crystal & system & method & remark & result \\
\hline
amorphous In-Ga-Zn-O (In:Ga:Zn = 4:2:3) & O atom (bonded to 1 Ga and 2 Zn at 1.81 to 1.94 Å), defect-free, melt-quenched sample 5 & r2SCAN meta-GGA & such values missed their lab check; a learned potential made the glass & oxygen-17 quadrupolar coupling C_Q 4.57 MHz; quadrupolar asymmetry parameter ηQ 0.87 \\
wurtzite AlN with 16.7% Zn and 16.7% Zr on the cation sublattice & (0001) thin film under +3% biaxial strain, one quasirandom Al32Zn8Zr8N48 supercell & r2SCAN+rVV10 & not checked against measurements & unit-cell edge length a 3.317 Å; c-axis lattice constant 4.909 Å \\
an isolated pair of neutral Zr and Tl atoms & lowest electronic state found, positive if the Tl end is positive & scalar-relativistic r2SCAN & - & electric dipole moment μ(r = 2.4 Å) -2.21 D; electric dipole moment μ(r = 2.6 Å) -2.34 D \\
Ru/o-Hf0.5Zr0.5O2/Ru stack in short circuit ((111)-oriented Pca2_1 film, (0001)-oriented metal) & 6 cation planes thick, ordered alloy, hcp Ru strained to fit the film, abrupt single-domain model, polarization counted from cubic fluorite, with 1/2 O removed and 1/2 F added for each outermost cation at its top interface, polarized away from the top interface & LDA on r2SCAN+rVV10 geometries & the same calculation in HSE06 missed its lab check & conduction-band offset from the electrode Fermi level (P away from the interface) 1.29 eV; EC − EF at the interface that the polarisation points towards 1.70 eV; hole Schottky barrier height with polarization pointing away from the interface 2.66 eV; φBp at the interface where P points from the film into the electrode 2.25 eV \\
reaction Cu(C2H5)* + H* → Cu* + C2H6* on Al-terminated θ-CuAl2(001) & - & rev-vdW-DF2 & this method puts whole depositions too far uphill; the surface itself rearranges & ΔrE for separately adsorbed species -0.40 eV \\
the gas-phase ion-pair formation e⁻ + Ti(OMe)4 → Ti(OMe)3⁺ + OCH3⁻ + e⁻ & - & PBE0-D3(BJ)//ωB97X-D3(BJ) & not checked against measurements & 0 K thermochemical threshold energy 9.06 eV \\
the Ru adatom on hcp Ru(11-21) & ideal cut & RPBE & the same calculation in r2SCAN missed its lab check; this ideal face wouldn't be stable in equilibrium; the path runs obliquely to this direction & energy barrier to migration parallel to [1-10] 0.96 eV; migration barrier perpendicular to [1-10] 0.96 eV \\
neutral C atom interacting with a neutral W atom in vacuum & lowest state found, referenced to the free atoms & scalar-relativistic PBE0 & not checked against measurements & pair interaction energy at an interatomic distance of 0.2 Å 7056.9 eV; pair interaction energy at an interatomic distance of 0.25 Å 4296.8 eV; pair interaction energy at an interatomic distance of 0.3 Å 2800.2 eV; pair interaction energy at an interatomic distance of 0.35 Å 1890.1 eV; pair interaction energy at an interatomic distance of 0.4 Å 1307.2 eV; pair interaction energy at an interatomic distance of 0.45 Å 927.6 eV \\